Al2Ir (#63) / BEEF-vdW / near-Fermi-level density of states (DOS, window half-width ≈ 0.4 eV): 0.224 states/eV per atom
AlYSi2 (#164), neutral vacant Si site (Vac_{Si}) (3-fold site), 32-atom supercell, elemental reference states / PET-MAD-S 1.6 (machine-learned potential) / E_f: -0.13 eV